Simulation summary

rhombohedral Ba4Pd4Li3AgZn4 (No. 160) was studied in PET-OMat-S (machine-learned potential), where its formation enthalpy equals -0.4 eV atom⁻¹. Within mBEEF, rhombohedral ZnZrF6 (No. 148) is found to have a formation enthalpy of -3.5 eV atom⁻¹. cubic PdTaF6 (No. 225) was studied in optB88-vdW (remark: doubtful: it includes the strain energy of another functional's geometry), where its formation enthalpy equals -2.6 eV atom⁻¹. trigonal BeHg2Se2Te (No. 156) was studied in DFT (PBEsol), where its formation enthalpy equals -0.3 eV atom⁻¹. Within LAK, Sn2SiSSe5 (P3m1) (remark: doubtful: it includes the strain energy of another functional's geometry) is found to have a formation enthalpy of -0.2 eV atom⁻¹. hexagonal CdMoN2 (No. 186) was studied in DFT-LDA, where its formation enthalpy equals -0.4 eV atom⁻¹. Within RPA@r2SCAN, rhombohedral SbGaN2 (No. 166) is found to have a formation enthalpy of 0.6 eV atom⁻¹. tetragonal Ta2V2Cr7FeMo4 (No. 121) was studied in DFT (PBEsol), where its formation enthalpy equals 0.1 eV atom⁻¹. Within PET-OMAD-S (machine-learned potential), tetragonal Nb2Rh2InSb (No. 122) is found to have a formation enthalpy of -0.4 eV atom⁻¹. Within r2SCAN meta-GGA, tetragonal Mg2ScCd (No. 139) is found to have a formation enthalpy of -0.2 eV atom⁻¹. ScZrNi4Al2 (P-6m2) was studied in SevenNet-l3i5 (machine-learned potential), where its formation enthalpy equals -0.6 eV atom⁻¹. Co2Si3 (P-3m1) was studied in RPA@PBEsol (remark: doubtful: it includes the strain energy of another functional's geometry), where its formation enthalpy equals -0.3 eV atom⁻¹. Within DFT-LDA, triclinic BaCaHgP2 (No. 1) (P1 order with 57% unlike pairs) (remark: doubtful: it includes the strain energy of another functional's geometry) is found to have a formation enthalpy of -1.0 eV atom⁻¹. hexagonal LuAgPb (No. 186) was studied in DFT-LDA (remark: doubtful: it includes the strain energy of another functional's geometry), where its formation enthalpy equals -0.4 eV atom⁻¹. Within DFT (PBEsol), Zn3Mg3Se5Te (C2/m) is found to have a formation enthalpy of -0.8 eV atom⁻¹. tetragonal Pd2CuSn (No. 123) was studied in HSE06 hybrid DFT, where its formation enthalpy equals -0.5 eV atom⁻¹. Within RPA@PBEsol, Mn2InGe (P4/mmm) (remark: doubtful: it includes the strain energy of another functional's geometry) is found to have a formation enthalpy of 0.1 eV atom⁻¹. K3MoTe4 (I-43m) was studied in DFT (PBEsol), where its formation enthalpy equals -0.5 eV atom⁻¹. tetragonal MgWCo4Ga2 (No. 123) was studied in vdW-DF-cx (remark: doubtful: it includes the strain energy of another functional's geometry), where its formation enthalpy equals -0.2 eV atom⁻¹. Within HSE06 hybrid DFT, Ca2Ni3CuSnSi (P3m1) is found to have a formation enthalpy of -0.4 eV atom⁻¹. Within DFT-LDA, monoclinic LaRuGeSi (No. 11) (remark: doubtful: it includes the strain energy of another functional's geometry) is found to have a formation enthalpy of -0.9 eV atom⁻¹. Sc5PBi4 (Immm) was studied in r2SCAN meta-GGA, where its formation enthalpy equals -1.0 eV atom⁻¹. orthorhombic Cu2HgGeSe3Te (No. 40) was studied in DFT (PBEsol), where its formation enthalpy equals -0.2 eV atom⁻¹. tetragonal MnFe5Co2 (No. 139) was studied in LAK (remark: doubtful: it includes the strain energy of another functional's geometry), where its formation enthalpy equals 0.1 eV atom⁻¹. ScCrB4 (Cmmm) was studied in revTPSS (remark: doubtful: it includes the strain energy of another functional's geometry), where its formation enthalpy equals -0.7 eV atom⁻¹. Within HSE06 hybrid DFT, tetragonal Mg2HfIn (No. 123) is found to have a formation enthalpy of -0.1 eV atom⁻¹. Within MACE-MPA-0 (machine-learned potential), orthorhombic Ti2Zn3Al3 (No. 47) is found to have a formation enthalpy of -0.4 eV atom⁻¹. Within HSE06+D3(BJ), monoclinic ordered WSe0.5Te1.5 (No. 6) (remark: doubtful: it includes the strain energy of another functional's geometry) is found to have a formation enthalpy of -0.2 eV atom⁻¹. Ba4RhP (C2/m) was studied in AM05 (remark: doubtful: it includes the strain energy of another functional's geometry), where its formation enthalpy equals -0.5 eV atom⁻¹. orthorhombic Co5Ag3 (No. 25) was studied in PET-OMat-S (machine-learned potential), where its formation enthalpy equals 0.4 eV atom⁻¹. tetragonal Cs2TiCl2Br4 (No. 139) was studied in DFT (PBEsol), where its formation enthalpy equals -1.8 eV atom⁻¹. cubic HfCoNi4 (No. 216) was studied in DFT (PBEsol), where its formation enthalpy equals -0.3 eV atom⁻¹.